First-principles data

r2SCAN run on Rh6Mg2C (No. 225), (111) face, 18.1 Å thick film finished: electron work function = 4.66 eV
PBEsol run on Zn4Au2Zr3 (No. 12), (001) face, 14.0 Å thick film finished: electron work function = 4.26 eV
LDA run on Al4CuIr5 (No. 123), (110) face, 4.2 Å thick film finished: electron work function = 5.14 eV
r2SCAN run on Heusler SnPd2Ti (No. 225), (110) face, 9.0 Å thick film finished: electron work function = 4.41 eV
PBEsol run on Ca2SrBa3 (No. 123), (110) face, 9.9 Å thick film (remark: doubtful: the cells may differ in a second way, such as a distortion that only some of them made, so their differences needn't come from the stated change) finished: electron work function = 2.55 eV
r2SCAN run on IrRuCaSi2 (No. 119), (100) face, 6.2 Å thick film finished: electron work function = 4.31 eV
HSEsol run on Ir2Si (No. 225), (311) face, 11.8 Å thick film finished: electron work function = 4.86 eV
HISS run on CrRu3 (Imm2), (100) surface, 8.0 Å film finished: electron work function = 4.32 eV
HISS run on In2CuAu6 (No. 136), (001) face, 6.0 Å thick film finished: electron work function = 4.53 eV
HISS run on NbRh2Zn (I4/mmm), (100) surface, 6.1 Å film finished: electron work function = 4.36 eV
HSE06 run on Y4CS3 (I4/mmm), (100) surface, 5.4 Å film finished: electron work function = 2.35 eV
HSE06 run on SnCuSb (No. 156), (11-20) face, 4.0 Å thick film finished: electron work function = 5.00 eV
HSE12s run on NiAl12 (Im-3), (001) surface, 11.2 Å film finished: electron work function = 4.11 eV
r2SCAN+D3(BJ)-ATM run on PtRu (No. 129), (110) face, 3.8 Å thick film finished: electron work function = 5.38 eV
HSEsol run on CrLiSe2, (11-20) slab, around 7 Å thick, {110} surface in the parent cubic setting, substitutional K on the outermost Li sites (remark: doubtful: this k-mesh is coarse for a metal) finished: electron work function = 3.24 eV
r2SCAN run on TiTaNbIr (F-43m), (110) surface, 6.7 Å film finished: electron work function = 4.47 eV